formula	case	method	remark	transition-state destabilization relative to the clean surface, both energies referenced to the gas (positive = less stable) [eV]
elementary step H2O2* → OOH* + H* on CH2CHCH2-covered Mo(110) with 2.7 preadsorbed CH2CHCH2 per nm²	1.12 nm² surface supercell	r2SCAN+rVV10//rev-vdW-DF2	the same calculation in rev-vdW-DF2 missed its lab check on clean surfaces' barriers; only an estimate, as no saddle converged; a reactant or product has no intact minimum; the clean surface's value is doubtful	0.39
reaction Si3H8* → SiH3SiH2* + SiH3* on Ni/Si-terminated NiSi(111) precovered with 1.9 (EtCp) per nm²	1.54 nm² surface supercell	r2SCAN+rVV10//rev-vdW-DF2	the same calculation in rev-vdW-DF2 missed its lab check on clean surfaces' barriers; the barrier may be too high, as the path starts above the reactants' lowest state; the saddle has no imaginary mode on a rigid slab; an earlier saddle may be higher; the clean surface's value is doubtful; the clean surface's cell may differ in width	0.24
reaction Rh(MeCp)(chd)* → Rh(cyclo[C(CH2)CHCHCHCH])(chd)* + H* on Rh(211) precovered with 7.9 NH per nm²	1.78 nm² cell, chd: 1,3-cyclohexadiene	rev-vdW-DF2	this method missed its lab check on clean surfaces' barriers; it binds differently on the clean surface	3.20
reaction Ir(CH2CHCHCH2)(Cp)* → Ir(CH2CHCHCH2)* + (Cp)* on Ir(211) precovered with 7.7 CO per nm²	1.82 nm² surface supercell	optB88-vdW//rev-vdW-DF2	the same calculation in rev-vdW-DF2 missed its lab check on clean surfaces' barriers; the barrier may be too high, as the path starts above the reactants' lowest state; the clean surface was searched harder than the layer; DFT didn't follow the whole path; the clean surface's value is doubtful; it binds differently on the clean surface	3.45
AlI3* → AlI2* + I*, Al/Sc-terminated Al3Sc(111), 2.5 acac nm⁻² precoverage	2.03 nm² cell, acac: acetylacetonate	r2SCAN+rVV10//rev-vdW-DF2	the same calculation in rev-vdW-DF2 missed its lab check on clean surfaces' barriers; the layer rearranges into a higher form than its reference, and a lower one may exist; the clean surface's cell may differ in width	0.73
the reaction SiH2I2* → SiHI2* + H* on Si-terminated CoSi2(111) precovered with 6.3 I per nm²	1.12 nm² cell	optB88-vdW//rev-vdW-DF2	the same calculation in rev-vdW-DF2 missed its lab check on clean surfaces' barriers; the layer has a lower arrangement that the search missed; the clean surface's value is doubtful	0.67
SiH2I2* → SiHI2* + H* over Ni-terminated δ-phase Ni2Si(100) (setting b < a < c) carrying 22.9 Ni atoms nm⁻²	1.05 nm² surface supercell	rev-vdW-DF2	this method missed its lab check on clean surfaces' barriers; the saddle is mainly another motion than the bond's breaking; it binds differently on the clean surface; further bonds break past the saddle	0.91
H2* → 2H* step on Ru(10-15) precovered with N,N'-dimethylacetamidinate (Me-amd) at 2.4 per nm²	1.69 nm² cell, Me-amd: N,N'-dimethylacetamidinate	r2SCAN+rVV10//rev-vdW-DF2	the same calculation in rev-vdW-DF2 missed its lab check on clean surfaces' barriers; the clean surface's cell may differ in width	0.33
reaction NiCp(NO)* → Ni(cyclo[CCHCHCHCH])(NO)* + H* on Si-terminated NiSi2(111) precovered with 5.2 I per nm²	1.15 nm² surface supercell	rev-vdW-DF2	this method missed its lab check on clean surfaces' barriers; it binds differently on the clean surface	0.85
the reaction AlH(CH3)2* → AlH(CH3)* + CH3* on Al-terminated θ-CuAl2(001) precovered with 2.2 hfac per nm²	1.83 nm² cell, hfac: hexafluoroacetylacetonate	r2SCAN+rVV10//rev-vdW-DF2	the same calculation in rev-vdW-DF2 missed its lab check on clean surfaces' barriers; counts from the reactant's rearranged layer; the search may have missed a lower arrangement of the layer; the clean surface's cell may differ in width	0.16
SiH2I2* → SiHI2* + H* on Si-terminated IrSi(011) (b < a < c) with 7.6 Si nm⁻² preadsorbed	1.57 nm² surface supercell	RPBE//rev-vdW-DF2	it binds differently on the clean surface	0.30
TaI* dissociation to Ta* + I* on Si-precovered (15.7 nm⁻²) Si-terminated TaSi2(10-12)	1.53 nm² surface supercell	rev-vdW-DF2	this method missed its lab check on clean surfaces' barriers; the surface itself rearranges; counts from the reactant's rearranged layer; the top may be too high, as its layer is in a higher form than the reactant's; the layer is metastable	-0.96